[MACE-MPA-0 (machine-learned potential)] Y3NiAg2 in P4/mmm, No. 123: C44 = 25.48 GPa, isotropic Poisson ratio (VRH) = 0.322, polycrystalline longitudinal elastic wave velocity v_l = 3.951 km s⁻¹, speed of sound (shear waves, polycrystal) = 2.025 km s⁻¹, Debye temperature from elastic wave velocities = 238.3 K
[HISS] InGa2Al3As4Sb2 in Cm, No. 8, +3% uniaxial strain along [100]: cell volume per atom = 25.8 Å³ per atom
[GGA-PBEsol] In3AlAs3Sb in R3m, No. 160: isotropic shear modulus μ (Hill approximation) = 25.06 GPa, Young's modulus (Voigt–Reuss–Hill average) = 65.14 GPa, C11 = 90.16 GPa, C12 = 38.96 GPa, C13 = 31.77 GPa, C33 = 102.4 GPa
[HSE] Rb2In2PbSn in P4mm, No. 99 (remark: doubtful): N(E) within ~0.2 eV of E_F = 0.163 states/eV per atom
[MACE-MPA-0 (machine-learned potential)] Hf2GaO in R3m, No. 160 (remark: doubtful: it relaxed to a cell whose proportions differ from the given one's by over 8%): cell volume per atom = 15.8 Å³ per atom
[MACE-MPA-0 (machine-learned potential)] Co3CuAl2 in P4mm, No. 99, -1.5% biaxial strain in the (001) plane: cell volume per atom = 11.6 Å³ per atom
[vdW-DF3-opt2] AgSc2AsSe2 in I-4m2, No. 119, +3% uniaxial strain along [100]: cell volume per atom = 27.5 Å³ per atom
[r²SCAN] CdBe3Te4 in R3m: calculated bandgap energy = 1.66 eV
[r²SCAN] HfTa2WC4 in Pmm2, No. 25: N(E) within ~0.2 eV of E_F = 0.292 states/eV per atom
[GGA-PBEsol] TiCoSi in P63mc: incompressibility = 183 GPa
[SevenNet-0 (machine-learned potential)] In3AlSe6 in R3, -1.5% biaxial strain in the (0001) plane: lowest optical-branch frequency at the BZ center (negative for an imaginary mode) = 25.77 cm^-1
[r²SCAN] ZrTa5 in Cmmm: density ρ = 14.71 g/cm3, average nearest-neighbor distance = 2.853 Å, length of lattice vector a = 4.730 Å, b-axis length = 10.06 Å, cell length c = 4.726 Å, mean radius of the first coordination shell around the tantalum site = 3.033 Å
[r²SCAN] ScPtGa in P-62m, No. 189: cell volume per atom = 17.2 Å³ per atom
[r²SCAN] MgZnTe2 in Pmc2_1, No. 26, -2.4% biaxial strain in the (100) plane (remark: without LO-TO splitting): highest-frequency Γ mode without LO–TO splitting = 270 cm^-1
[MACE-MPA-0 (machine-learned potential)] Y2SiTe in I4_1/amd, No. 141: C44 = 25.69 GPa, isotropic Poisson ratio (VRH) = 0.231, polycrystalline longitudinal elastic wave velocity v_l = 4.654 km s⁻¹, speed of sound (shear waves, polycrystal) = 2.754 km s⁻¹, Debye temperature from elastic wave velocities = 300.5 K
[r²SCAN] Sn4GeTe5 in R-3m, No. 166: lowest optical-branch frequency at the BZ center (negative for an imaginary mode) = -67.61 cm^-1